formula  space group  case  theory  result
B4 Fe1 Ni1 W4  C2/m, No. 12  -  DFT (PBE)  density of states within about 0.2 eV of the Fermi energy 0.384 states/eV per atom
Nb1 Si6 V2  C222, No. 21  under 2 GPa pressure  DFT (PBE)  density of states within about 0.2 eV of the Fermi energy 0.479 states/eV per atom
β′-AgZn  Pm-3m, No. 221  (001) in-plane biaxial strain of -2%  DFT (PBEsol)  density of states within about 0.2 eV of the Fermi energy 0.243 states/eV per atom; ⟨v_F⟩ 14.13 10⁵ m/s
Cu2 Nb1 Ti1  P4mm, No. 99  lattice parameters set to TiMoCu2 values  DFT (PBEsol)  density of states within about 0.2 eV of the Fermi energy 0.629 states/eV per atom; ⟨v_F⟩ 3.197 10⁵ m/s